Simulation summary

We ran r²SCAN on V_Ga near the interface of SiO₂ on the polar faces of GaN (1.2 Å into GaN from interface 2, N-face GaN (0001̄) / SiO₂, 4-fold N coordination) (remark: one site in one model; a metastable level in HSE06; the defect moves or rebonds away from this site; includes a wider rearrangement of the stack; not converged with the cell's size; the same calculation in HSE06 missed its lab check) and found that its ε(0/-1) − E_VBM, GaN is 1.69 eV and its ε(0/-2) − E_VBM, GaN is 1.52 eV.